First-principles data

According to GGA-PBE, a neutral Si vacancy (VSi) in willemite-II silicon nitride (28-atom cell) has a net spin moment of the cell of 4 μB.
At the r²SCAN level, a neutral Si vacancy (VSi) (site 2 of 2) in SnGe$_2$Si$_3$N$_8$ [C2, no. 5] (28-atom cell) shows a net spin moment of the cell of 4 μB.
At the r²SCAN level, vanadium at the Sn position in normal spinel magnesium orthostannate (1 in 4) shows a net spin moment of the cell of 0.923 μB and a largest spin moment on one atom of 0.860 μB.
At the PBE+D3 level, Hg substituting for Al in MgInAlO4 [R3m] (1 in 4) (remark: doubtful) shows a net spin moment of the cell of 0.132 μB and a largest spin moment on one atom of 0.031 μB.